Simulation summary

Crystal & Space group & System & Theory & Seebeck coefficient at 900 K (doping 1e+18 per cm³) [μV/K] & Seebeck coefficient at 900 K (doping 1e+19 per cm³) [μV/K] & Seebeck coefficient at 900 K (doping 1e+20 per cm³) [μV/K] & Seebeck coefficient at 900 K (doping 1e+21 per cm³) [μV/K] \\
\hline
Ba3Sc2WO9 & P-3m1, #164 & conduction-band electrons & HSE06 + SOC & -771 & -573 & -376 & -181 \\